crystal & symmetry & case & functional & mean atomic volume [A^3/atom] \\
\hline
La3 Lu1 O6 & P3m1 & - & GGA-PBEsol & 15.1 \\
KSmSe2 & R-3m & at 1.5 GPa & SCAN+rVV10 & 28.8 \\
Ca1 F6 Rb2 Zn1 & Fm$\bar{3}$m & - & r2SCAN meta-GGA & 15.6 \\
Cl6 In1 Pb1 Sc1 & P312 & - & GGA-PBEsol & 30.8 \\
La1 Mg1 Ni2 & R$\bar{3}$m & - & optB88-vdW & 19.5 \\
As1 B4 N2 P1 & Pm & at 3 GPa & GFN1-xTB (tight binding) & 9.0 \\
Ag1 Ba1 Ga3 & I4mm & under biaxial strain of +2.4% in the (001) plane & optB88-vdW & 24.6 \\
As2 K3 Na6 P1 & Immm & under biaxial strain of -3% in the (010) plane & r2SCAN meta-GGA & 23.2 \\
Ag1 Au1 Zr2 & Pmmm & - & AM05 & 18.9 \\
TaMn2Ga & P4/mmm & - & PET-OMat-S (machine-learned potential) & 13.6 \\
Ca1 Hg2 S5 Zn2 & R3m & - & GGA-PBEsol & 23.6 \\
Ca1 Ga1 La1 Si1 & Amm2 & - & r2SCAN meta-GGA & 26.0 \\